Computed values

Crystal, Symmetry, Method, Result
MgPd6Pt, P4/mmm, DFT (r2SCAN), J_s 0.12 T; spin polarization at the Fermi level -35 %
mcbirneyite (Cu3V2O8), -, DFT (r2SCAN), C11 153 GPa; C12 57.1 GPa; C13 77.2 GPa; C22 83.6 GPa; C23 50.5 GPa; C33 157 GPa
K2Ag2TiTe4, "C222, no. 21", r²SCAN+rVV10 shifted to the HSE06 gap, static index of refraction (electronic only) 2.64; high-frequency dielectric constant 6.98; refractive index n (λ = 589 nm) 3.32; long-wavelength refractive-index anisotropy 0.100; birefringence at 589 nm 0.328; absorption threshold for vertical transitions at α = 1 μm⁻¹ 1.85 eV
Zn2AsPO7, Cm, hybrid DFT (HSE06), computed VBM–CBM gap 4.73 eV